DFT results

We ran r²SCAN+U on F6LiMgMo in P-31c and found that its net moment is 0.0 μB per atom.
We ran r2SCAN on FeP6Si in C2/m and found that its interband onset is 0.35 eV, its sunlight absorbed by an opaque piece is 56 %, its daylight through a 10 nm film is 27 %, its width of hyperbolic range is 0.00 eV and its mean interband ε2 from 800 to 2500 nm is 2.5.
We ran r2SCAN on Ag4LaMg6 in P-6m2 and found that its volume is 22 Å³ per atom.
We ran r2SCAN on CdCu2Zr in Fm-3m and found that its energy of formation is -0.2 eV per atom.